Simulation summary

Nb substituting for Sc in rock-salt SSc (space group Fm-3m) (1 in every 16 substituted) was studied in r²SCAN, where its lattice constant a equals 5.199 Å, its mean distance from the doped site to its 6 nearest neighbours equals 2.600 Å and its change in volume per atom equals -0.623 %.
a (10-11)-oriented Ni9W4 surface (space group R-3m) (7.9 Å thick film) was studied in r²SCAN, where its surface energy equals 2.81 J/m².